DFT results

DFT-LDA predicts that wurtzite GaN with 12.5% Ca and 12.5% Ge on the cation sublattice (stress-free, one quasi-random Ga36Ca6Ge6N48 cell, single domain) (remark: not checked against measurements) has a piezoelectric constant e33 of 0.93 C/m², a piezoelectric constant e31 of -0.43 C/m², a piezoelectric constant e15 of -0.34 C/m² and a piezoelectric constant e31,f of a clamped film of -0.74 C/m².
r²SCAN predicts that cation-deficient wurtzite ZnO with 2.08% of cation sites vacant to compensate Sn on 2.08% of cation sites (stress-free, one quasi-random Zn46SnO48 cell, single domain) (remark: not checked against measurements) has a piezoelectric constant e33 of 1.41 C/m², a piezoelectric constant e31 of -0.53 C/m², a piezoelectric constant e15 of -0.46 C/m² and a piezoelectric constant e31,f of a clamped film of -1.29 C/m².
r²SCAN gives Cd-doped wurtzite ZnO with Cd on 8.33% of cation sites ((0001) film at 0% biaxial strain, one quasi-random Zn44Cd4O48 cell, single domain) (remark: not checked against measurements) a piezoelectric constant e33 of 1.30 C/m², a piezoelectric constant e31 of -0.64 C/m², a piezoelectric constant e15 of -0.50 C/m² and a piezoelectric constant e31,f of a clamped film of -1.34 C/m².
GGA-PBEsol predicts that wurtzite ZnO with 16.7% Na and 16.7% B on the cation sublattice (stress-free, one quasi-random Zn32Na8B8O48 cell, single domain) (remark: not checked against measurements) has a piezoelectric constant e33 of 1.09 C/m², a piezoelectric constant e31 of -0.34 C/m², a piezoelectric constant e15 of -0.34 C/m² and a piezoelectric constant e31,f of a clamped film of -0.84 C/m².